Simulation summary

Task: estimate the r2SCAN ΔSCF on r2SCAN+rVV10 geometries result for a surface N atom (bonded to 2 H and Si, and to Al of the adsorbate; donating an H bond to N; level with the adsorbate-free surface's top heavy atom) beside intact adsorbed AlEt3 on (0001) face of beta-Si3N4 bearing 6.0 NH2 and 6.0 NH species per square nanometre (coverage 0.67 per nm²) (remark: its lab check passed, but had no case like this).
Answer: N 1s core ionization energy (relative to the vacuum level of the surface with no adsorbate, calibrated using one experimental peak) 402.68 eV, N 1s CLS relative to the substrate component 2.26 eV, initial-state contribution to the substrate-referenced nitrogen 1s binding-energy shift 1.56 eV and final-state (screening) contribution to the N 1s binding energy shift from the substrate line 0.70 eV

Task: estimate the r2SCAN ΔSCF on r2SCAN+rVV10 geometries result for an N atom (bonded to O, and to 3 Ru of the surface) of intact adsorbed NO on bare Ru(0001) (coverage 0.99 per nm²).
Answer: N 1s XPS peak position on a Fermi-referenced binding-energy scale calibrated with one measured line 399.78 eV

Q: What does PBEsol ΔSCF on r2SCAN+rVV10 geometries give for an N atom (bonded to 2 H and N) of intact adsorbed N2H4 on dried amorphous SiO2 surface with strained, exposed Si and a free OH density of 1.4 nm⁻² (coverage 0.69 per nm²) (remark: its lab check passed, but had no case like this; one small patch, and a learned potential made the glass; the surface is metastable, as it has a lower form)?
A: The N 1s core ionization energy (relative to the vacuum level of the surface with no adsorbate, calibrated using one experimental peak) is 406.98 eV.

Task: estimate the PBEsol ΔSCF on r2SCAN+rVV10 geometries result for an N atom (bonded to 2 C and Hf; one of 2 alike) of intact adsorbed Hf(NMe2)4 on surface-fluorinated (-111)-oriented monoclinic HfO2 (fluorine areal density 18.3 nm⁻²) (coverage 0.76 per nm²) (remark: its lab check passed, but had no case like this; the surface is metastable, as it has a lower form; a bond of the surface opens).
Answer: N 1s core ionization energy (relative to the vacuum level of the surface with no adsorbate, calibrated using one experimental peak) 404.84 eV

Task: estimate the PBEsol ΔSCF on r2SCAN+rVV10 geometries result for an N atom (bonded to H, N and C) of intact adsorbed benzotriazole on O-covered Mo(110) (0.50 ML, threefold sites, 2×1) (coverage 0.89 per nm²) (remark: its lab check passed, but had no case like this).
Answer: N 1s XPS peak position on a Fermi-referenced binding-energy scale calibrated with one measured line 400.59 eV

Task: estimate the RPBE ΔSCF on r2SCAN+rVV10 geometries result for an N atom (bonded to H and 2 C, and to Si of the surface) of intact adsorbed HNMe2 on bare CoSi2(111), ending in a Si-Co-Si trilayer (coverage 0.91 per nm²) (remark: its lab check passed, but had no case like this).
Answer: N 1s XPS peak position on a Fermi-referenced binding-energy scale calibrated with one measured line 400.77 eV

Task: estimate the LAK ΔSCF on r2SCAN geometries result for an N atom (bonded to 6 Ta at 2.15 to 2.28 Å; 4.4 Å into the electrode from the electrode's outer plane) in a stack of TaN(001)/a-HfO2/TaN(001) (+4.8 O/nm²) (remark: atoms' shifts narrowly missed their lab check; one small model of the interface; the stack has a lower, rebuilt form).
Answer: Fermi-level-referenced N 1s binding energy (calibrated with one measured line) 397.93 eV and N 1s core-level shift (CLS) with respect to the mean line inside the electrode -0.04 eV

Task: estimate the PBEsol ΔSCF on r2SCAN+rVV10 geometries result for an N atom (bonded to 2 H and C, and to Al of the surface) of intact adsorbed tBuNH2 on amorphous Al2O3 surface with OH at an areal density of 7.2 nm⁻² (coverage 0.90 per nm²) (remark: one small patch, and a learned potential made the glass; the surface is metastable, as it has a lower form).
Answer: N 1s core ionization energy (relative to the vacuum level of the surface with no adsorbate, calibrated using one experimental peak) 405.64 eV

Task: estimate the r2SCAN ΔSCF on r2SCAN+rVV10 geometries result for a surface N atom (bonded to 2 H and Al, and to Al of the adsorbate; donating 2 H bonds to N; level with the adsorbate-free surface's top heavy atom) beside the adsorbed product of the step N-AlMe(OiPr)* + NH3 → N-Al(NH2)(OiPr)* + CH4 (earlier: AlMe2(OiPr) monomer binds at N-H and loses Me as CH4) on AlN(10-10) surface with every topmost Al capped by one NH2 and every topmost N by one H (coverage 1.08 per nm²) (remark: its lab check passed, but had no case like this; the product may have lower forms).
Answer: N 1s core ionization energy (relative to the vacuum level of the surface with no adsorbate, calibrated using one experimental peak) 402.72 eV, N 1s CLS relative to the substrate component 1.86 eV, initial-state contribution to the substrate-referenced nitrogen 1s binding-energy shift 0.83 eV and final-state (screening) contribution to the N 1s binding energy shift from the substrate line 1.03 eV

Q: What does PBEsol ΔSCF on r2SCAN+rVV10 geometries give for an N atom (in C9H24HfN3; bonded to 2 C and Hf; one of 3 alike) of the adsorbed product of the step Ge-H* + Hf(NEtMe)4 → Ge-Hf(NEtMe)3* + HNEtMe on Ge(100)-(2×1), with one H on each dimer atom (coverage 0.78 per nm²) (remark: its lab check passed, but had no case like this; the product may have lower forms)?
A: The N 1s core ionization energy (relative to the vacuum level of the surface with no adsorbate, calibrated using one experimental peak) is 402.77 eV.

Task: estimate the r2SCAN ΔSCF on r2SCAN+rVV10 geometries result for TiN(111), with a full layer of O in the places of the next N (remark: its lab check passed, but had no case like this; an idealized termination).
Answer: nitrogen 1s photoemission binding energy E_b of the bulk interior line, on a Fermi-referenced scale anchored to one measured line 397.22 eV

Q: What does r2SCAN ΔSCF on r2SCAN+rVV10 geometries give for an N atom (bonded to 3 C, and to Ru of the surface) of intact adsorbed NMe3 on RuAl(110) (clean surface) (coverage 1.00 per nm²) (remark: its lab check passed, but had no case like this)?
A: The N 1s XPS peak position on a Fermi-referenced binding-energy scale calibrated with one measured line is 400.14 eV.